First-principles data

crystal	symmetry	system	theory	remark	result
amorphous 1:1:2 indium-gallium-zinc oxide	-	O atom (bonded to 4 Zn; 3.27 Å from the defect) at an O vacancy holding one H (charge +1; as H on metal; the missing O was bonded to 1 In, 1 Ga and 2 Zn; nearest metals Zn at 2.0 Å, Zn at 2.0 Å, In at 2.2 Å, Ga at 2.5 Å and Zn at 3.4 Å)	LAK on r²SCAN geometries	such values missed their lab check; a learned potential made the glass	¹⁷O C_Q -0.77 MHz
rutile SnO2	P42/mnm, tetragonal	Ge dopant on a Sn site, with 1 × 10²⁰ cm⁻³ of charge-neutral defects	PBEsol (partly with r²SCAN force constants) + T-matrix and Boltzmann transport	the same calculation in r2SCAN missed its lab check	average inverse relaxation time for phonon-defect scattering at 1.5 THz (force-constant change ΔK only) 0.18 ns⁻¹; average inverse relaxation time for phonon-defect scattering at 2 THz (force-constant change ΔK only) 0.63 ns⁻¹; average inverse relaxation time for phonon-defect scattering at 3 THz (force-constant change ΔK only) 8.4 ns⁻¹; average inverse relaxation time for phonon-defect scattering at 4 THz (force-constant change ΔK only) 13 ns⁻¹; average inverse relaxation time for phonon-defect scattering at 6 THz (force-constant change ΔK only) 20 ns⁻¹; average inverse relaxation time for phonon-defect scattering at 8 THz (force-constant change ΔK only) 48 ns⁻¹
InGaZnO4 in a low-density amorphous state at 4.75 g/cm³	-	O atom (bonded to 1 In, 1 Ga and 2 Zn; 3.12 Å from the defect) at an O vacancy (charge 0; the missing O was bonded to 3 In and 1 Ga; nearest metals In at 1.6 Å, In at 2.2 Å, In at 2.5 Å, Ga at 2.6 Å and Zn at 3.4 Å)	r2SCAN	not checked against measurements; a learned potential made the glass; with the core hole its sign may differ	O 1s binding energy shift without final-state effects, relative to the O average in the defect-free film 0.19 eV; O 1s BE shift (initial state only, same atom, defective minus pristine) -0.02 eV
PtAl2	Fm-3m, cubic	Pt interstitial	PBEsol + transition-state theory with r²SCAN vibrations	the same calculation in r2SCAN missed its lab check on diffusion in compounds	log₁₀ of the defect's own diffusivity (cm²/s, not multiplied by defect concentration) at 300 °C -23.3
Si(110) covered with hydrogen except at the reacting site	-	band of the bend of SiH bonded to Ge and two Si (mixed with the bend of SiH bonded to three Si; 2 modes per cell) at the reacting site after the step SiH2Cl2(g) → SiHCl2* + H* (at two bonded surface atoms (bare Ge and bare Ge)), in-plane cell area of 1.3 nm²	PBEsol	not checked against measurements; the product may have lower forms	integrated IR absorption intensity per cell, polarised along the surface normal 0.8 km/mol
gaseous S3	-	name: trisulfur	binary-encounter-Bethe (BEB) theory on Hartree-Fock orbitals with an ωB97M-V threshold	not checked against measurements	Maxwellian electron-impact ionization rate coefficient at Te = 2 eV 4.3e-16 m³/s; Maxwellian electron-impact ionization rate coefficient at Te = 3 eV 3.2e-15 m³/s; Maxwellian electron-impact ionization rate coefficient at Te = 5 eV 1.8e-14 m³/s; Maxwellian electron-impact ionization rate coefficient at Te = 10 eV 8.5e-14 m³/s
am-HfO2 with a surface OH concentration of 6.7 per nm²	-	surface Hf atom (bonded to 6 O, and to N of the adsorbate; 3.2 Å below the adsorbate-free surface's top heavy atom) beside intact adsorbed NEt3, θ = 0.84 nm⁻²	PBEsol ΔSCF on r²SCAN+rVV10 geometries	its lab check passed, but had no case like this; one small patch, and a learned potential made the glass; less sure for a transition metal in a compound	Hf 4f7/2 binding energy shift relative to the substrate peak 0.23 eV
clean Co(0001)	-	reaction MoCl5 → MoCl4* + Cl* at a full inhibitor layer of aniline (bound by aniline → C6H6N* + ½ H2; 2.0 per nm²), less one molecule per cell,, surface cell area 1.47 nm², p = 10 Pa	transition-state theory on r²SCAN+rVV10	not checked against measurements; an unconfirmed saddle; the product can fall back, so it assumes a further step that takes 1 s; with estimated vibrations	log10 of the net rate per site in s⁻¹ at 250 °C, ignoring competing reactions 1.1; log10 of the net rate per site in s⁻¹ at 400 °C, ignoring competing reactions 0.8; log10 of the net rate per site in s⁻¹ at 550 °C, ignoring competing reactions 0.7
zinc-blende GaAs	F-43m, cubic	vacant Ga site adjacent to the H interstitial, charge 0, spin 1, about Cs symmetry, nucleus: As with 4 Ga at 2.45 to 2.47 Å, 4.06 Å from the atom with the most spin, mean of 2 alike	r²SCAN on HSE06 geometries	the ground state is unsure	⁷⁵As nuclear quadrupole coupling constant 13.0 MHz; spin density integrated over the atom's Voronoi cell 0.048 electrons
amorphous 3:1:1 indium-gallium-zinc oxide	-	O atom (bonded to 3 In; 3.98 Å from the defect) at an O vacancy holding one H (charge -1; as H on metal; the missing O was bonded to 2 In and 1 Ga; nearest metals Ga at 1.9 Å, In at 2.2 Å, In at 2.5 Å, In at 3.5 Å and In at 3.7 Å)	LAK on r²SCAN geometries	such values missed their lab check; a learned potential made the glass; it may ionize in a larger cell; metals trap two of the electrons, and in HSE06 such forms are almost never as stable as charge +1	¹⁷O C_Q -2.54 MHz
A-type La2O3	-	Si dopant on a La site, charge -1, atom: Si with 3 O at 1.72 to 1.82 Å, part of the defect	PBEsol ΔSCF on r²SCAN geometries	such values missed their lab check; the frozen core may make Si's shifts 10 to 20% too large	Si 2p binding energy minus that of silicon substituting for lanthanum in charge state +1 -1.43 eV
gas-phase reaction SiH3(NEt2) → SiH3(NHEt) + C2H4	-	-	transition-state theory on CCSD(T)//PBE0-D3(BJ)	not checked against measurements	log10 k∞ (s⁻¹) at 200 °C -18.8; log10 k∞ (s⁻¹) at 300 °C -13.1; log10 k∞ (s⁻¹) at 400 °C -9.2
undercoordinated Si site (one dangling bond, back bonds to Ge, O and Si) with additional hydrogen near the interface of HfO2/SiO2 on (001)-oriented Si0.75Ge0.25 pseudomorphically strained to Si	-	0.6 Å into the Si0.75Ge0.25 from interface 1, its upper (001) face against SiO2	r2SCAN	one site in one model; shallow levels aren't counted; a lower structure may be missing	charge state stable throughout the band gap of Si0.75Ge0.25 0.00 e
aqueous conversion of [Fe(NH3)(H2O)5]²⁺ (octahedral, quintet) to [Fe(NH3)(H2O)4]²⁺ (trigonal bipyramidal, quintet)	-	H₂O(l) used to balance the equation	r²SCAN-D4/SMD//B3LYP-D4 with no outer waters	not checked against measurements	Gibbs energy change under standard-state conditions at 25 °C 13.8 kJ mol⁻¹
gaseous GeCl(NH2)⁻	-	doublet, anion of: amidochlorogermanium	ωB97X-D3(BJ)	-	ZPE correction 0.696 eV; lowest vibrational frequency in the harmonic approximation 161 1/cm; highest harmonic frequency 3585 1/cm
gaseous tris(dimethylamido)antimony (Sb(NMe2)3)	-	Sb atom (bonded to 3 N), molecule in isolation	HSE06 ΔSCF on r²SCAN+rVV10 geometries	its lab check passed, but lacked some of these elements	Sb 3d5/2 core-level shift with respect to Sb bound to 3 H atoms in gaseous SbH3 -0.74 eV